Simulation summary

rev-vdW-DF2 predicts that F2 on clean Ru(0001) (coverage 0.99 per nm², reacted: split into 2 × F (on Ru), 1 F-F bond opened) has a closest bonding distance of adsorbate F to surface Ru of 2.21 angstrom.